[PBEsol ΔSCF on r2SCAN+rVV10 geometries] α-cristobalite SiO₂(101) surface with 4.9 single silanol groups per nm², C atom (in C7H15N2, which has no bond to the surface; bonded to 3 H and C; one of 2 alike) of reacted N,N'-dimethyl-2,4-pentanediimine (enamine) (turned into C7H15N2 (with H from the slab, with no bond to the surface)), θ = 0.61 nm⁻² (remark: its lab check passed, but had no case like this; other products may be lower): C 1s BE (vs. E_vac of the adsorbate-free surface, one-point calibration to experiment) = 291.10 eV